Calculated properties

r²SCAN on HSE06 geometries predicts that the C_O–La_Al pair in sapphire (Al2O3) (charge +1, spin 1/2, about C1 symmetry, nucleus: O with 3 Al at 1.82 to 2.14 Å, 2.35 Å from the atom with the most spin) (remark: this charge is never the stable one) has a ¹⁷O quadrupolar coupling constant CQ of 2.38 MHz and a ∫(ρ↑ − ρ↓) dV over the atom's Voronoi cell of 0.128 electrons.

r²SCAN on HSE06 geometries predicts that the Ge_Y–Si_Y pair in C-type Y2O3 (charge +1, spin 1/2, on the Y site with 6 O at a mean 2.28 Å and the Y site with 6 O at a mean 2.28 Å, about C1 symmetry, nucleus: O with 1 Ge at 1.85 Å and 3 Y at 2.36 to 2.48 Å, 1.85 Å from the atom with the most spin) (remark: this charge is never the stable one) has a ¹⁷O quadrupolar coupling constant CQ of -4.87 MHz and a ∫(ρ↑ − ρ↓) dV over the atom's Voronoi cell of 0.055 electrons.

r²SCAN on HSE06 geometries predicts that the Si_Hf–H_i pair in HfZrO4 (Pc, monoclinic) (polar orthorhombic phase, Hf and Zr in alternate (001) planes, charge 0, spin 1/2, about C1 symmetry, nucleus: O with 1 H at 1.00 Å, 2 Zr at 2.17 to 2.29 Å and 1 Hf at 2.22 Å, 2.81 Å from the atom with the most spin) (remark: this charge is never the stable one) has a ¹⁷O quadrupolar coupling constant CQ of -5.47 MHz and a ∫(ρ↑ − ρ↓) dV over the atom's Voronoi cell of 0.086 electrons.

r²SCAN on HSE06 geometries predicts that Ti_Hf in ferroelectric orthorhombic HfO2 (charge -2, spin 1, about C1 symmetry, nucleus: O with 3 Hf at 2.11 to 2.17 Å and 1 Ti at 2.19 Å, 2.19 Å from the atom with the most spin) (remark: the electron may be partly the host's own) has a ¹⁷O quadrupolar coupling constant CQ of -1.35 MHz and a ∫(ρ↑ − ρ↓) dV over the atom's Voronoi cell of 0.030 electrons.

r²SCAN on HSE06 geometries predicts that Re on Ti's site in rutile TiO2 (P42/mnm) (charge 0, spin 3/2, about D2h symmetry, nucleus: O with 2 Ti at 1.95 Å and 1 Re at 2.00 Å, 2.0 Å from the atom with the most spin, mean of 4 alike) (remark: the sign means little, as η is near 1) has a ¹⁷O quadrupolar coupling constant CQ of 2.37 MHz.

r²SCAN on HSE06 geometries predicts that the Li_Mg–Vac_Mg pair in MgO (charge 0, spin 1/2, about C2v symmetry, nucleus: O with 5 Mg at 2.00 to 2.06 Å, 3.07 Å from the atom with the most spin, mean of 2 alike) has a ¹⁷O quadrupolar coupling constant CQ of 0.75 MHz and a ∫(ρ↑ − ρ↓) dV over the atom's Voronoi cell of 0.027 electrons.

r²SCAN on HSE06 geometries predicts that Al on In's site next to Zn on In's site in bixbyite In2O3 (Ia-3) (charge 0, spin 1/2, on the In site with 6 O at a mean 2.18 Å and the In site with 6 O at a mean 2.19 Å, about C1 symmetry, nucleus: O with 1 Al at 1.91 Å and 2 In at 2.21 to 2.23 Å, 2.61 Å from the atom with the most spin) (remark: a lower, rearranged state exists) has a ¹⁷O quadrupolar coupling constant CQ of -2.88 MHz and a ∫(ρ↑ − ρ↓) dV over the atom's Voronoi cell of 0.134 electrons.

r²SCAN on HSE06 geometries gives the Fe_Ga–S_O pair in monoclinic Ga2O3 (charge +2, spin 5/2, on the O site with 3 Ga at a mean 1.91 Å and the Ga site with 6 O at a mean 2.00 Å, about C1 symmetry, nucleus: O with 3 Ga at 1.89 to 2.07 Å and 1 Fe at 2.10 Å, 2.1 Å from the atom with the most spin) a ¹⁷O quadrupolar coupling constant CQ of -2.18 MHz and a ∫(ρ↑ − ρ↓) dV over the atom's Voronoi cell of 0.082 electrons.

r²SCAN on HSE06 geometries gives Ir_Sn in cassiterite (SnO2) (charge +2, spin 1/2, about D2h symmetry, nucleus: O with 1 Ir at 1.87 Å and 2 Sn at 2.24 Å, 1.87 Å from the atom with the most spin, mean of 2 alike) a ¹⁷O quadrupolar coupling constant CQ of -3.24 MHz and a ∫(ρ↑ − ρ↓) dV over the atom's Voronoi cell of 0.011 electrons.

r²SCAN on HSE06 geometries predicts that Os_Zr in m-ZrO2 (charge -1, spin 1/2, about C1 symmetry, nucleus: O with 1 Os at 2.01 Å and 2 Zr at 2.01 to 2.15 Å, 2.01 Å from the atom with the most spin) has a ¹⁷O quadrupolar coupling constant CQ of -3.16 MHz and a ∫(ρ↑ − ρ↓) dV over the atom's Voronoi cell of 0.045 electrons.

r²SCAN on HSE06 geometries predicts that Ga on Ge's site next to a vacancy of O in rutile GeO2 (P42/mnm) (charge 0, spin 1/2, about Cs symmetry, nucleus: O with 3 Ge at 1.87 to 1.93 Å, 1.93 Å from the atom with the most spin, mean of 2 alike) (remark: this charge is never the stable one) has a ¹⁷O quadrupolar coupling constant CQ of 7.75 MHz and a ∫(ρ↑ − ρ↓) dV over the atom's Voronoi cell of 0.057 electrons.

r²SCAN on HSE06 geometries predicts that La on Zr's site next to La on Zr's site in ZrSiO4 (I41/amd) (charge -1, spin 1/2, about Cs symmetry, nucleus: O with 1 Si at 1.60 Å, 1 Zr at 2.14 Å and 1 La at 2.53 Å, 2.44 Å from the atom with the most spin) has a ¹⁷O quadrupolar coupling constant CQ of 3.32 MHz and a ∫(ρ↑ − ρ↓) dV over the atom's Voronoi cell of 0.158 electrons.

r²SCAN on HSE06 geometries gives C on O's site next to interstitial K in α-quartz SiO2 (P3221) (charge +1, spin 1, about C1 symmetry, nucleus: O with 2 Si at 1.62 to 1.63 Å and 1 K at 3.21 Å, 2.74 Å from the atom with the most spin) a ¹⁷O quadrupolar coupling constant CQ of -5.00 MHz and a ∫(ρ↑ − ρ↓) dV over the atom's Voronoi cell of 0.030 electrons.

r²SCAN on HSE06 geometries predicts that the O_C–Si_C pair in 4H-SiC (P6_3mc, hexagonal) (4H polytype, charge +1, spin 1/2, on the hexagonal site of C and the quasi-cubic site of C, about Cs symmetry, nucleus: O with 3 Si at 1.78 to 1.81 Å, part of the defect, 2.7 Å from the atom with the most spin) (remark: this charge is never the stable one) has a ¹⁷O quadrupolar coupling constant CQ of 6.45 MHz and a ∫(ρ↑ − ρ↓) dV over the atom's Voronoi cell of 0.102 electrons.